First-principles data

According to SG4, V2WMo (Fm-3m) (at 3 GPa) has a density of states within about 0.2 eV of the Fermi energy of 0.733 states/eV per atom and an average v_F of 6.158 10⁵ m/s.

According to HSE06+D3, PdSe2Br2Cl4 (P-1) (at 6 GPa) (remark: doubtful: the cells may differ in a second way, such as a distortion that only some of them made, so their differences needn't come from the stated change) has a min. optical phonon freq. at Γ (imag. as negative) of 59.17 1/cm.

At the r2SCAN level, NbVFe (Imma) (-1.2% (010) biaxial strain) shows a maximum first-shell Nb–neighbour separation r_max of 3.061 Å and a strain perpendicular to the (010) plane of 0.932 %.

At the PBEsol level, tin dioxide (I-4) shows a calculated electronic band gap of 2.38 eV. As measured, SnO2 (phase not stated) has a band gap of 3.5 eV (before swift heavy ion irradiation).

At the PET-OMAD-S (machine-learned potential) level, RhCu2Al (P4/mmm) shows an enthalpy of formation of -0.45 eV atom⁻¹.

According to PET-OMat-S (machine-learned potential), ZrNb3Ti4Ge4 (Amm2) has a Hill-averaged shear modulus G_H of 72.01 GPa, an aggregate Young's modulus Y (VRH) of 184.4 GPa, an ω_max(Γ) of the simulation cell of 342.9 1/cm, a ΔH_mix relative to NbTiGe (I4/mmm) and ZrTiGe (I4/mmm) of -1.784 meV atom⁻¹, a Poisson's ratio (Voigt–Reuss–Hill average) of 0.280 and a polycrystalline longitudinal sound velocity of 5.824 km/s.

According to HSE06+D3(BJ), Mo3S3SeTe2 (Cm) has a calculated E_g^dir of 1.295 eV and a harmonic average of the effective mass of holes over crystal directions of 0.898 m_0.

At the WC level, wurtz-stannite Cu2CdSiS4 (under uniaxial strain of +1.5% in the [010] direction) shows a calculated electronic band gap of 1.25 eV. As measured, unstrained Cu2CdSiS4 (orthorhombic, Pmn21) has a band gap of 2.45 eV.

According to HSE06, CaSnZnSb2 (Cmc21) has a density of states within about 0.2 eV of the Fermi energy of 0.080 states/eV per atom.

At the PET-OMAD-S (machine-learned potential) level, Cs2PdTe2 (Immm) shows a Hill-averaged shear modulus G_H of 7.41 GPa, an aggregate Young's modulus Y (VRH) of 19.91 GPa, a Poisson's ratio (Voigt–Reuss–Hill average) of 0.343, a polycrystalline longitudinal sound velocity of 2.353 km/s, a speed of sound (shear waves, polycrystal) of 1.149 km/s and a θ_D from the mean sound velocity of 115.2 K.

According to HISS, GaB2P3 (P3m1) has a calculated electronic band gap of 1.08 eV.

According to HSE06, delafossite LaCuO2 (+1.2% (0001) biaxial strain) has a calculated electronic band gap of 3.80 eV.